Calculated properties

trigonal ScInGaN3 (P3m1, trigonal) by BLYP (remark: doubtful: it includes the strain energy of another functional's geometry) -> energy of formation -0.53 eV/atom
tetragonal BaZnSi2N4 (I-4, tetragonal) by vdW-DF -> hole mass (harmonic mean over directions) 1.459 m_e
L21 GdPd2In, +1% (001) biaxial strain by r2SCAN meta-GGA -> calculated band gap 0.00 eV
hexagonal InZrAg (P63/mmc, hexagonal) by r2SCAN meta-GGA -> density 8.509 g/cm³, mean distance to the nearest neighbour 2.873 Å, lattice constant a 4.757 Å, lattice constant c 6.251 Å, mean distance from the In site to its 11 nearest neighbours 3.041 Å
cubic La2CuSi (Fm-3m, cubic) by r²SCAN+D3(BJ) -> volume 24.5 Å³/atom
monoclinic Sc4AsSb2Bi (P2/m, monoclinic) by r2SCAN meta-GGA (remark: without LO-TO splitting) -> top optical phonon 264 cm-1
tetragonal Sc2FeCuCo4C2 (I4/mmm, tetragonal), under 4 GPa by DFT (PBEsol) -> lowest optical phonon at the zone centre (negative if imaginary) 79.34 cm⁻¹
orthorhombic ordered In0.5Ga0.5P0.75As0.25 (Fmm2, orthorhombic) by HISS -> calculated band gap 1.93 eV